Compound; Space group; System; Theory; Remark; Result
ZnPo; F-43m; neutral Po vacancy, 32-atom cell, Po-rich; AM05; doubtful: it includes the strain energy of another functional's geometry; defect formation enthalpy ΔH_f 2.6 eV
Y3AgZn2(110); P4/mmm; film thickness 5.0 Å; hybrid DFT (HSE06); -; vacuum work function 3.3 eV
Pd3Ge4; R-3m; -; vdW-DF3-opt1; doubtful: it includes the strain energy of another functional's geometry; E_f -0.3 eV atom⁻¹
BaZnAlSi2(100); I-4m2; film thickness 4.4 Å; MS0; doubtful: it includes the strain energy of another functional's geometry; surface energy per unit area 0.7 J/m²
Cu2SO5; C2/m; Bi substituting for Cu (4-fold site), 12.5% Bi; DFT (r2SCAN); -; "a-axis lattice constant 9.819 Å; unit cell dimension b 6.424 Å; length of lattice vector c 7.586 Å; ⟨d⟩ from the doped site to its 4 NNs 2.351 Å; relative change in mean atomic volume 7.206 %"
Pb5SSe4; Immm; -; hybrid DFT (HSE06); -; atomic volume 29 Å^3/atom
Ag2GaBS4; I-4; (100) surface, 5.5 Å film; DFT-PBEsol; -; ionization potential (IP) 5.4 eV
InGaSeTe; P63mc; Pb substituting for In, 1 in 8; r2SCAN+D3(BJ); -; "a-axis lattice constant 4.064 Å; length of lattice vector c 17.07 Å; ⟨d⟩ from the doped site to its 4 NNs 2.813 Å; relative change in mean atomic volume 0.915 %"
Ba3LaTi4O12; P4/mmm; substitutional hafnium on the barium site (site 2 of 3), 1 out of 6; r2SCAN+rVV10; -; DOS within ~0.4 eV of E_F 0.337 states/eV per atom
Ga2Al3N5; R3m; neutral nitrogen vacancy (site 3 of 5), 40-site supercell; MVS; doubtful; "total spin magnetic moment of the cell 0.127 μB; highest spin moment of any atom 0.012 μB"
Nb3In; Pm-3n; substitutional zinc on the niobium site, 1 out of 24; r2SCAN+SOC; doubtful: it includes the strain energy of another functional's geometry; substitution energy E_sub 0.0 eV
Sn5Ge2Si3; Imm2; neutral germanium vacancy (site 2 of 2), 30-atom cell, chemical potentials of the pure elements; DFT-PBEsol; -; defect formation enthalpy ΔH_f 1.7 eV
CsFeF3; Pm-3m; neutral hydrogen interstitial, 35-site supercell; hybrid DFT (HSE06); -; "total spin magnetic moment of the cell 29 μB; highest spin moment of any atom 3.624 μB"
GaAlNSb; Cc; (010) surface, 11.2 Å film; DFT (LDA); doubtful: it includes the strain energy of another functional's geometry; surface energy per unit area 0.8 J/m²
Mg2CdZnSe4(11-20); P3m1; film thickness 4.2 Å; hybrid DFT (HSE06); -; "average nearest-neighbour interatomic distance 2.469 Å; film thickness (nucleus to nucleus) 2.658 Å; smallest interatomic separation 2.392 Å"
RhAsP(001); P21/c; film thickness 5.5 Å; DFT (r2SCAN); -; surface energy per unit area 1.2 J/m²